{"compound": "Hf2Nb2VN5", "space_group": "I4/mmm", "method": "GGA-PBEsol", "atomic volume [Å³ per atom]": 10.5}